Calculated properties

| Crystal | Method | Remark | Result |
|---|---|---|---|
| copper aluminum ditelluride (001) (I-42d)/zinc tin antimonide (100) (I-42d) interface | r²SCAN+rVV10 | - | interface separation work (W_sep) 1.42 J/m2; shortest cross-interface distance d_min 2.53 Å; potential energy step across the interfacial dipole layer 0.99 eV |
| Na2PtO2 (001) (Immm)/lithium niobite (0001) (P63/mmc) interface | r²SCAN+rVV10 | - | interface separation energy 1.68 J/m2; shortest film–substrate distance 1.78 Å; dipole potential step across the interface 0.72 eV |
| tin disulfide (0001) (P-3m1)/Bi2Te2Se (0001) (R-3m) interface | r²SCAN+rVV10 | - | interface separation energy 0.22 J/m2; shortest film–substrate distance 3.58 Å; dipole potential step across the interface 0.17 eV |
| rhodium (001)/matlockite-type bismuth oxychloride (001) interface | r²SCAN+rVV10 | this method failed a lab check: a work of adhesion's change between two substrates | work of interfacial separation per unit area 0.82 J/m2; adhesion work (no more than twice the surface energy of the metal) 0.82 J/m2; equilibrium wetting angle θeq 137 deg |
| Pbam Ru5Si3(110) on Fm-3m Co2MnAl(110) | r²SCAN+rVV10 | - | interface separation energy 4.97 J/m2; shortest film–substrate distance 2.30 Å; Φ(Ru5Si3) − Φ(Co2MnAl) 0.01 eV |
| Cmcm YGe(111) on I4/mmm Na2HgO2(001) | r²SCAN+rVV10 | this method failed a lab check: work of separation | interface separation energy 0.73 J/m2 |
| Fm-3m GeTe(110) on P21/m PbTi3O7(100) | r²SCAN+rVV10 | - | interface separation energy 0.45 J/m2; shortest film–substrate distance 1.85 Å; dipole potential step across the interface 1.02 eV |
| boron nitride (0001) (P63/mmc)/yttrium orthoaluminate (110) (Pnma) interface | r²SCAN+rVV10 | - | interface separation energy 0.39 J/m2; shortest film–substrate distance 2.67 Å; dipole potential step across the interface -0.28 eV |
| P-3m1 Er2O2Se(0001) on R-3 MgPdF6(0001) | r²SCAN+rVV10 | - | interface separation energy 2.17 J/m2; shortest film–substrate distance 2.12 Å; dipole potential step across the interface -5.16 eV |
| iron (100) (Im-3m)/lead titanate (100) (P4mm) interface | r²SCAN+rVV10 | this method failed a lab check: work of separation | interface separation energy 2.63 J/m2 |
| tantalum triselenide (10-1) (P21/m)/manganese bismuth (10-11) (P63/mmc) interface | r²SCAN+rVV10 | - | interface separation energy 1.01 J/m2; shortest film–substrate distance 2.39 Å; Φ(TaSe3) − Φ(MnBi) 1.72 eV |
| Re(0001) on ZrO2(101) (tetragonal zirconia structure) | r²SCAN+rVV10 | this method failed a lab check: a work of adhesion's change between two substrates | work of interfacial separation per unit area 1.55 J/m2; adhesion work (no more than twice the surface energy of the metal) 1.55 J/m2; equilibrium wetting angle θeq 121 deg |
| terbium arsenide (100) (Fm-3m)/ScAlN2 (110) (Pmc21) [wurtzite (10-10)] interface | r²SCAN+rVV10 | this method failed a lab check: work of separation | interface separation energy 1.20 J/m2 |
| Pm-3m TiRu(111) on Fm-3m ThN(100) | r²SCAN+rVV10 | - | interface separation energy 3.35 J/m2; shortest film–substrate distance 2.13 Å; Φ(TiRu) − Φ(ThN) 1.85 eV |
| iron (110) (Im-3m)/titanium hydride (101) (I4/mmm) interface | r²SCAN+rVV10 | - | interface separation energy 3.37 J/m2; shortest film–substrate distance 1.76 Å; Φ(Fe) − Φ(TiH2) 0.93 eV |
| P4/nmm WO3(001) on R-3m B6O(01-12) | r²SCAN+rVV10 | - | interface separation energy 1.53 J/m2; shortest film–substrate distance 1.40 Å; dipole potential step across the interface 0.45 eV |
| Mo2GaC (0001) (P63/mmc)/MgMoN2 (10-10) (P63/mmc) interface | r²SCAN+rVV10 | this method failed a lab check: work of separation | interface separation energy 2.21 J/m2 |
| Co2FeAl (111) (Fm-3m)/Ti2AlN (0001) (P63/mmc) interface | r²SCAN+rVV10 | - | interface separation energy 4.74 J/m2; shortest film–substrate distance 2.10 Å; Φ(Co2FeAl) − Φ(Ti2AlN) -0.89 eV |
| HfSiS (001) (P4/nmm)/magnesium indium sulfide (100) (Fd-3m) interface | r²SCAN+rVV10 | this method failed a lab check: work of separation | interface separation energy 0.30 J/m2 |
| Cmcm Sr3Sn2O7(100) on I-4 ZnAl2Se4(100) | r²SCAN+rVV10 | - | interface separation energy 0.27 J/m2; shortest film–substrate distance 3.11 Å; dipole potential step across the interface -0.39 eV |
| InGaAs2 (001) (P-4m2) [zincblende (100)]/tin monoxide (001) (P4/nmm) interface | r²SCAN+rVV10 | - | interface separation energy 0.23 J/m2; shortest film–substrate distance 2.95 Å; dipole potential step across the interface 0.66 eV |
| tantalum dioxide (100) (P42/mnm)/hafnium oxide (110) (Fm-3m) interface | r²SCAN+rVV10 | this method failed a lab check: work of separation | interface separation energy 1.98 J/m2 |
| silver (111)/TaN-terminated ε-Fe2N-type ditantalum nitride (−12−11) interface | r²SCAN+rVV10 | - | work of interfacial separation per unit area 2.51 J/m2; adhesion work (no more than twice the surface energy of the metal) 2.48 J/m2; equilibrium wetting angle θeq 0 deg; interface spacing 2.36 Å |
| Mo(110) on Ta-ended TaN(10−11) (tungsten carbide structure) | r²SCAN+rVV10 | - | work of interfacial separation per unit area 4.51 J/m2; adhesion work (no more than twice the surface energy of the metal) 4.51 J/m2; equilibrium wetting angle θeq 70 deg; interface spacing 2.36 Å |
| P4/mmm MnPt(110) on Pm-3m HoRh(111) | r²SCAN+rVV10 | - | interface separation energy 3.36 J/m2; shortest film–substrate distance 2.45 Å; Φ(MnPt) − Φ(HoRh) 0.73 eV |
| nickel oxide (100) (Fm-3m)/magnesium germanium phosphide (001) (I-42d) interface | r²SCAN+rVV10 | - | interface separation energy 1.07 J/m2; shortest film–substrate distance 2.01 Å; dipole potential step across the interface -0.61 eV |
| P63/mmc Ti2AlN(0001) on P63mc BeO(10-10) | r²SCAN+rVV10 | this method failed a lab check: work of separation | interface separation energy 1.68 J/m2 |
| Pd5B2 (100) (C2/c)/niobium pentoxide (100) (C2/c) interface | r²SCAN+rVV10 | this method failed a lab check: work of separation | interface separation energy 1.83 J/m2 |
| chromium aluminum carbide (0001) (P63/mmc)/NdGa2 (0001) (P6/mmm) interface | r²SCAN+rVV10 | - | interface separation energy 3.82 J/m2; shortest film–substrate distance 2.40 Å; Φ(Cr2AlC) − Φ(NdGa2) 0.38 eV |
| Fm-3m SnF3(110) on Ia-3 Lu2O3(110) | r²SCAN+rVV10 | - | interface separation energy 1.19 J/m2; shortest film–substrate distance 1.99 Å; dipole potential step across the interface 2.71 eV |
| strontium titanate (100) (Pm-3m)/molybdenum disulfide (0001) (R3m) interface | r²SCAN+rVV10 | - | interface separation energy 0.51 J/m2; shortest film–substrate distance 2.85 Å; dipole potential step across the interface 0.25 eV |
| rhodium (111)/δ-MoN-type molybdenum mononitride (10−11) interface | r²SCAN+rVV10 | - | work of interfacial separation per unit area 3.86 J/m2; adhesion work (no more than twice the surface energy of the metal) 3.86 J/m2; equilibrium wetting angle θeq 63 deg; interface spacing 1.91 Å |